{"formula": "BeZnSeTe", "sg": "#25", "xc": "r2SCAN+D3(BJ)", "remark": "doubtful: it includes the strain energy of another functional's geometry", "enthalpy of formation [eV per atom]": -0.43}
{"formula": "Pb3O2Se", "sg": "I4/mmm", "xc": "MACE-MPA-0 (machine-learned potential)", "enthalpy of formation [eV per atom]": -0.73}
{"formula": "CsPbClBr2", "sg": "#123", "xc": "LDA", "enthalpy of formation [eV per atom]": -1.65}
{"formula": "Ge5C3", "sg": "#25", "xc": "PBEsol", "enthalpy of formation [eV per atom]": 0.50}
{"formula": "In6Al2N7P", "sg": "Cm", "xc": "r2SCAN", "remark": "doubtful: it includes the strain energy of another functional's geometry", "enthalpy of formation [eV per atom]": -0.30}
{"formula": "GaAlN2 (gallium aluminum nitride)", "sg": "#8", "xc": "r2SCAN", "remark": "doubtful: it includes the strain energy of another functional's geometry", "enthalpy of formation [eV per atom]": -1.13}
{"formula": "SnSSe", "case": "sheet", "xc": "PET-OMAD-S (machine-learned potential)", "enthalpy of formation [eV per atom]": -0.37}
{"formula": "Ti4AlInN2 (titanium aluminum indium nitride)", "sg": "#187", "xc": "PW91", "remark": "doubtful: it includes the strain energy of another functional's geometry", "enthalpy of formation [eV per atom]": -1.15}